Computed values

1. (0001) TaNb2Ru9 surface [P-3m1], 6.7 Å slab: DFT-PBEsol γ_surf 2.68 J/m^2
2. Pb3Sn, film, in (0001) orientation,, approximately 11 Å thick, with Ge on the outermost Pb sites: DFT (LDA) E_vac − E_F 4.65 eV
3. Na3Cl2I [P-3m1], neutral H interstitial, under +2.4% of biaxial strain in the (0001) plane (on the ordered crystal's own axes), 24-atom cell, from the pure elements: DFT (LDA) (remark: doubtful: it includes the strain energy of another functional's geometry) energy of formation 2.00 eV
4. Co2NiSi6 [P-3m1], (10-10) surface, 9.9 Å film: DFT-PBE average nearest-neighbor distance 2.294 angstrom, slab thickness d between the centres of the outermost atoms 8.698 angstrom, minimum interatomic distance 2.270 angstrom